Computed values

Within DFT-r2SCAN, near-interface Sn_Ga plus H in an a-Al₂O₃/a-InGa₃Zn₂O₈ stack (2.2 Å into the amorphous InGa3Zn2O8 from interface 1) (remark: one site in one model; not checked against measurements) is found to have a passivation reaction energy referenced to H₂ molecules, with the Fermi level at mid-gap of amorphous InGa₃Zn₂O₈ (negative = exothermic) of -1.25 eV.
Within r2SCAN on PBEsol geometries, randomly placed interstitial H atoms in Ru [P63/mmc] (6.2 per 100 lattice sites) is found to have an electronic density of states at the Fermi energy, N(EF) of 0.81 states/(eV atom).
an isolated slab with 3 metal-atom layers built from bulk ferroelectric Pca21 ZrO₂ in the (111) orientation (polar axis c, with 4 H2O taken up on each face per 46 Å² cell) was studied in r2SCAN+rVV10 (remark: not checked against measurements), where its distance between cation planes 1 and 2, counting from the positively polarised side equals 2.999 Å and its distance between cation planes 2 and 3, counting from the positively polarised side equals 2.968 Å.
Within DFT-r2SCAN, a pair made of a vacant Al site and Hf replacing Al (Va_Al–Hf_Al) in wurtzite AlN (in its lowest form at each charge) (remark: not checked against measurements) is found to have a V_rel (q = -2, EF = VBM) of 9.9 Å^3, a relaxation volume in charge state -2 with the Fermi level at the conduction band minimum of -3.5 Å^3, a formation energy shift per percent of tensile biaxial (001) strain, q = -2, at EF = EV of -633 meV/%, a lowest slope of formation energy vs. tensile strain among defect orientations, uniaxial stress along [100], charge -2, Fermi level at the valence band maximum of -246 meV/% and a maximum strain derivative of the defect formation energy over orientations, uniaxial tension along [100], charge state -2, Fermi level at the VBM of -216 meV/%.
Within r2SCAN-D4//ωB97X-D3(BJ), the gas-phase dissociative ionization e⁻ + SH(NMe2) → SH + NMe2⁺ + 2 e⁻ (remark: not checked against measurements; a ground state's spin is unsure; the ion is taken intact, though it has a lower isomer) is found to have a thermodynamic threshold energy at 0 K of 10.88 eV.
w-ZnO with 4.17% Ge and 4.17% compensating vacancies on the cation sublattice (stress-free, one quasi-random Zn44Ge2O48 cell) was studied in DFT-PBEsol (remark: not checked against measurements; the gap is narrow, which makes responses unsure), where its thickness-extensional coupling factor squared, k_t² equals 7.1 %.
Within rev-vdW-DF2, Ir(CH₂CHCH₂)₂* → Ir(CH₂CHCH₂)(CH₂CCH₂)* + H* on Ir(111) (remark: this method puts whole depositions too far uphill) is found to have an energy of reaction with all species adsorbed separately of -0.28 eV.
Within optB88-vdW//rev-vdW-DF2, the elementary step Rh(CH₂CHCH₂)₃* → Rh(CH₂CHCH₂)₂(CH₂CHCH)* + H* on NH-covered Rh(111) with 5.7 preadsorbed NH per nm² (1.57 nm² cell) (remark: the same calculation in rev-vdW-DF2 missed its lab check on clean surfaces' barriers; the barrier may be too low, as DFT didn't follow the whole path; DFT didn't follow the whole path; it binds differently on the clean surface) is found to have a difference in gas-referenced transition-state energy between the covered and clean surfaces (covered − clean) of 0.76 eV.
Within DFT-r2SCAN, zinc blende AlN with Mg on 25% of the cation sites and Zr on 25% of the cation sites (stress-free, one quasi-random Al24Mg12Zr12N48 cell) (remark: not checked against measurements) is found to have a unit-cell dimension a of 4.609 Å.
Within rev-vdW-DF2, an adlayer of OH on the Al termination of Al₃Ta(110) (1.4 nm² cell) (remark: the surface itself rearranges; may be far too high, as forms that rebuild the surface were set aside) is found to have a WF at 12.9 per nm² of 3.01 eV and an average Bader charge per adsorbate at a coverage of 12.9 nm⁻² of -0.90 e.
Within r2SCAN+rVV10, the reaction Sc* + 3 F* + 2 Al(CH3)3(g) → Sc vacancy + ScF(CH3)2(g) + 2 AlF(CH3)2(g) at a top Sc atom (originally bonded to 5 F) on ScF3(100) at its fivefold site (1.62 nm² cell) (remark: this method missed its lab check on which materials etch; the vacancy's form may be peculiar to r2SCAN+rVV10) is found to have an overall reaction energy, normalized per atom removed of 6.45 eV.
gaseous CF3C≡CF (name: tetrafluoropropyne) was studied in B2GP-PLYP-D3(BJ)//ωB97X-D3(BJ), where its first vertical ionization energy equals 12.06 eV, its adiabatic ionization potential equals 11.64 eV and its adiabatic electron affinity EA_ad equals 0.77 eV.